Q: What does DFT-HSE06 give for Ag3Br2Cl (P3m1)?
A: The calculated minimum direct energy gap is 2.41 eV and the calculated band gap with SOC is 2.36 eV.

Task: estimate the DFT-HSE06 result for C11H10AgN3O3 (P2/c).
Answer: calculated minimum direct energy gap 4.01 eV and calculated band gap with SOC 3.95 eV

Task: estimate the DFT-HSE06 result for TlNa3Cl4 (Pmmm).
Answer: calculated minimum direct energy gap 3.85 eV, calculated band gap with SOC 3.45 eV and calculated minimum vertical band gap in the presence of SOC 3.60 eV

Task: estimate the r2SCAN+rVV10 result for PdHg2Rb2Cl8 (C2/m).
Answer: calculated minimum direct energy gap 1.97 eV and calculated band gap with SOC 1.89 eV

Q: What does DFT-HSE06 give for SnFeCs2Br6 (Immm)?
A: The calculated minimum direct energy gap is 2.75 eV and the calculated band gap with SOC is 2.59 eV.

Q: What does GW (G0W0@r2SCAN) give for BaCo2P2O8 (R-3)?
A: The calculated minimum direct energy gap is 3.20 eV, the calculated band gap with SOC is 2.96 eV, the absolute energy difference between the majority- and minority-spin VBMs is 1.25 eV, the CBM splitting between the two spin channels is 1.82 eV, the quasiparticle weight at the valence band maximum is 0.67 and the Z_CBM is 0.65.

Q: What does DFT-HSE06 give for Ba5Co5O14 (C2)?
A: The calculated minimum direct energy gap is 2.53 eV.

Q: What does r2SCAN+rVV10 give for C12H12CuN2O2S (P-1)?
A: The calculated minimum direct energy gap is 1.81 eV.

Task: estimate the DFT-HSE06 result for CaTi3(BO3)4 (C2).
Answer: calculated minimum direct energy gap 1.57 eV

Q: What does GW (G0W0@r2SCAN) give for Rb2PtF6 (rubidium hexafluoroplatinate(IV)) (P-3m1)?
A: The calculated minimum direct energy gap is 7.13 eV, the quasiparticle weight at the valence band maximum is 0.81, the Z_CBM is 0.82, the calculated band gap with SOC is 6.89 eV and the calculated minimum vertical band gap in the presence of SOC is 6.91 eV.

Task: estimate the DFT-HSE06 result for CeKP4O12 (P21).
Answer: calculated minimum direct energy gap 4.87 eV

Q: What does DFT-HSE06 give for Ir2Ba3O9 (R-3c)?
A: The calculated minimum direct energy gap is 2.35 eV.

Task: estimate the DFT-HSE06 result for SnCO3 (stannous carbonate) (Pnma).
Answer: calculated minimum direct energy gap 5.13 eV, calculated band gap with SOC 4.76 eV and calculated minimum vertical band gap in the presence of SOC 5.08 eV

Task: estimate the r2SCAN+U result for In2CrF8 (C2/m).
Answer: calculated minimum direct energy gap 0.64 eV

Q: What does DFT-HSE06 give for AgSrP3O9 (P-1)?
A: The calculated minimum direct energy gap is 5.21 eV and the calculated band gap with SOC is 5.02 eV.

Q: What does DFT-HSE06 give for PbTbCuSe3 (Pnma) (remark: 4f levels left out)?
A: The calculated minimum direct energy gap is 2.14 eV.